First-principles data

MoSeTe (P-6m2, #187), biaxial ε_∥ = -2%, (0001) plane by rev-vdW-DF2 -> average in-plane stress (σ_xx + σ_yy)/2 (tensile > 0) -3.881 GPa